polonium(IV) oxide (Fm-3m) | r²SCAN | electronic dielectric constant 7.45 | refractive index n 2.73 | birefringence 0.000 | below-bandgap Fresnel reflectance 0.215 | electronic polarisability 6.61 Å³ per formula unit | max. polar LO freq. 519 cm-1
Y3CoO6 (Cmc2_1) | HSE06 | electronic dielectric constant 4.09 | refractive index n 2.02 | birefringence 0.115 | below-bandgap Fresnel reflectance 0.114 | electronic polarisability 16.1 Å³ per formula unit
Cu3(SeO3)2Cl2 (C2/m) | r2SCAN+rVV10 and HSE06 | electronic dielectric constant 3.80 | ionic dielectric constant 9.62 | refractive index n 1.95 | birefringence 0.251 | below-bandgap Fresnel reflectance 0.103 | electronic polarisability 22.5 Å³ per formula unit
KNa3WO5 (C2/m) | r²SCAN | electronic dielectric constant 2.76 | ionic dielectric constant 5.53 | refractive index n 1.66 | birefringence 0.112 | below-bandgap Fresnel reflectance 0.062 | electronic polarisability 12.9 Å³ per formula unit